DFT results

A divacancy (V2) (V_Ge–V_Ge) in diamond-cubic germanium (total magnetic moment 1 μB for q = -1 and 2 μB for q = -2) was studied in DD-r²SCAN (remark: the spin is unsure; a lower electronic state was found; less sure for a partly filled level; depends on the cell's size; such values missed their lab check), where its emission width at 0 K (electron capture at charge -1) equals 0.03 eV and its emission width at 0 K (hole capture at charge -2) equals 0.03 eV.